Calculated properties

Formula  System  Method  Remark  Result
α-cristobalite SiO2(101) with 4.9 × 10¹⁴ F atoms per cm²  ligand transfer F* + Si(CH3)4 → CH3* + SiF(CH3)3, which hands CH3 to a top Si atom (originally bonded to 3 O and 1 F), 1.63 nm² cell  transition-state theory on rev-vdW-DF2//r²SCAN+rVV10  r2SCAN+rVV10 missed its lab check on barriers  lg(k/s⁻¹) at 150 °C, reactant already adsorbed -17.0; lg(k/s⁻¹) at 250 °C, reactant already adsorbed -11.5; lg(k/s⁻¹) at 350 °C, reactant already adsorbed -7.8
polar orthorhombic (Pca21) HfO2 with Nb on 12.5% of the cation sites and N on 6.25% of the anion sites  stress-free, one quasi-random Hf28Nb4O60N4 cell, single domain, axis 1 the long one and 3 along the polarization as counted from fluorite  r²SCAN  not checked against measurements  elastic tensor component C11 377 GPa; elastic tensor component C22 419 GPa; elastic tensor component C33 417 GPa; elastic tensor component C23 137 GPa; elastic tensor component C13 107 GPa; elastic tensor component C12 139 GPa
initially bare cubic TaN(100) after substitution of 7.8 N per nm², each by 3 F  0.77 nm² cell  r²SCAN+rVV10  a rebuilt layer, which a real surface needn't reach; r2SCAN+rVV10's magnetism here may be an artefact; the slab may be too thin; the starting surface has a lower form  Q_Bader (mean, before modification) of surface Ta that ends up bonded to 1 added F 1.94 e; average Bader charge on surface Ta atoms with 1 added F, after surface modification 2.03 e; mean interatomic distance, prior to modification, along the Ta–N back bonds that stay intact, for surface Ta binding 1 added F 2.201 Å; avg. Ta-N back bond length, modified surface, intact bonds, surface Ta with 1 added F 2.191 Å
fully passivated Ge(100)-2×1 with one OH on each dimer atom along one side of the row and one H on each along the other  band of the Mo-O stretch of O bonded to Ge and Mo (mixed with the Ge-O stretch of O bonded to Ge and Mo; one mode per cell) at the reacting site after the step O-H* + MoO2Cl2 → O-MoO2Cl* + HCl, 1.3 nm² cell  rev-vdW-DF2  the product may have lower forms  d_avg of the bonds involved in the stretching mode 1.855 Å